First-principles data

TaPd (P4/nmm), -1% uniaxial strain along [100]
functional: WC
density of states within about 0.2 eV of the Fermi energy: 0.561 states/eV per atom
mean Fermi speed: 4.431 10⁵ m/s

AlGaNb₂O₈ (Cm), +1% uniaxial strain along [001]
functional: r2SCAN
remark: doubtful
directional harmonic mean hole mass ⟨1/mh*⟩⁻¹: 2.601 m0

SrMg2Ir4Si4 (I-42m)
functional: r2SCAN
volume per atom: 17.9 Å³ per atom

C₂H₄N₂S₂ (P2₁/c), at 4 GPa
functional: vdW-DF-cx
remark: without LO-TO splitting
top zone-centre optical mode: 2963 cm-1

CsCu2P (I41/amd)
functional: r2SCAN
calculated smallest direct gap: 1.382 eV

Ir₅Pd (P3̄m1)
functional: r2SCAN
a: 2.728 Å
lattice constant c: 13.38 Å
D_calc: 20.55 g/cm3
average nearest-neighbour interatomic distance: 2.707 Å

X2-Y2SiO5 (C2/c), +1.5% biaxial strain in the (010) plane, other dimensions held
functional: PBEsol
elastic strain energy: 4.506 meV per atom
average in-plane stress (σxx + σyy)/2 (tensile > 0): 3.881 GPa

NaC₉H₇O₇ (P1̄), -1.5% uniaxial strain along [001]
functional: DD-r2SCANH
calculated smallest direct gap: 6.306 eV

cubic lithium sulfide
functional: PBEsol+D3(BJ)
G_VRH: 35.64 GPa
modulus of elasticity (Hill average): 85.48 GPa
second-order elastic constant C11: 91.15 GPa
second-order elastic constant C12: 25.45 GPa
second-order elastic constant C44: 37.64 GPa

AgPtCuAl₅ (P4mm), -1.5% uniaxial strain along [001]
functional: r2SCAN
volume per atom: 14.9 Å³ per atom

HgPbMg₂Te₄ (C2/m)
functional: PBEsol
heat of formation: -0.48 eV per atom

Ca₂MgAg₄Ga₃ (P4̄m2)
functional: PBEsol
volume per atom: 20.6 Å³ per atom

DyHgPb (F4̄3m)
functional: PBEsol+U
density of states within about 0.2 eV of the Fermi energy: 2.859 states/eV per atom
mean Fermi speed: 1.048 10⁵ m/s
spin polarization around the Fermi energy: -82.70 %
maximum spin magnetic moment on a single atom: 4.538 Bohr magnetons

C₁₂H₁₂Cl₄CuN₂ (P1̄)
functional: HSE06+D3(BJ)
magnetic moment per atom: 0.03 μB per atom

Ag₂ZnSiSe₂Te₂ (C2), -2% uniaxial strain along [100]
functional: r2SCAN
CBM effective mass: 0.11 m0

Sc₂FeAl₄Ge₂ (I4/mmm)
functional: LDA
remark: doubtful: it includes the strain energy of another functional's geometry
heat of formation: -0.62 eV per atom

Mn₂AuSnS₄ (I4̄2m)
functional: vdW-DF-C09
calculated energy gap: 0.00 eV

CdBiAsO5 (P-1), -3% biaxial strain in the (001) plane
functional: r2SCAN
CBM effective mass: 0.86 m0

triclinic rubrene (C₄₂H₂₈) (P1̄)
functional: r2SCAN+rVV10
remark: doubtful
CBM effective mass: 4.73 m0

IrAsTe (Pca2₁)
functional: r2SCAN
strong-absorption onset (α = 10 μm⁻¹): 1.918 eV
R at 589 nm: 47.81 %
n(589 nm): 5.357
absorption index k at 589 nm: 0.800
n(193 nm): 1.596
absorption index k at 193 nm: 2.647

SrGa2 (P6/mmm)
functional: PET-OMAD-S (machine-learned potential)
bulk modulus B: 40 GPa

SrInAlF₆ (P312)
functional: PBEsol
bulk modulus B: 32 GPa

TaV₂C₂ (Cmc2₁)
functional: r2SCAN
heat of formation: -0.59 eV per atom

Y₃PtCd₂ (P3̄m1)
functional: SevenNet-0 (machine-learned potential)
volume per atom: 24.5 Å³ per atom